Calculated properties

B20 CrGe(001) surface in P2$_1$3, No. 198, d$_{slab}$ = 9.4 Å | DFT (LDA) (remark: doubtful) | net magnetic moment μ 0.28 Bohr magnetons per atom
hexagonal AlCoU(10$\bar{1}$0) surface in P$\bar{6}$2m, No. 189, d$_{slab}$ = 22.3 Å | DFT-PBEsol (remark: doubtful) | net magnetic moment μ 0.37 Bohr magnetons per atom
tetragonal EuIr$_2$Si$_2$(100) surface in I4/mmm, No. 139, d$_{slab}$ = 6.1 Å | DFT-HSE06 | net magnetic moment μ 1.35 Bohr magnetons per atom
Rh4Co5 in I4/mmm, (110) surface, 10.8 Å film | DFT-HSE06 | net magnetic moment μ 1.64 Bohr magnetons per atom